freestanding ZrO2 membrane with (100) faces and 6 cation layers, derived from the polar oIII polymorph (Pca2_1), c-axis polarization, substitution of 2 Cl for one O on both sides of the slab (1 per side, cell area 26 Å²) by one-shot HSE06 on r2SCAN+rVV10 orbitals and geometries (remark: not checked against measurements; the k-mesh can miss a band edge) -> electron affinity from the bulk CBM, averaged over both surfaces 3.67 eV
free-standing (101) slab of tetragonal (P42/nmc) Hf0.5Zr0.5O2 with 5 cation layers, layered order with alternate Hf and Zr planes, 3.6 × 3.6 × 5.2 Å reference cell for indices, 2×1 in-plane repeat, no surface passivation by r2SCAN+rVV10 (remark: not checked against measurements; the k-mesh can miss a band edge) -> electron affinity from the bulk CBM, averaged over both surfaces 2.82 eV
M-phase (P21/c) HfO2 (110) film with 8 layers of metal ions and vacuum on both sides, 2 F in place of one O, substitution density 1 per 38 Å² on each surface by one-shot HSE06 on r2SCAN+rVV10 orbitals and geometries (remark: not checked against measurements; the k-mesh can miss a band edge) -> electron affinity from the bulk CBM, averaged over both surfaces 3.46 eV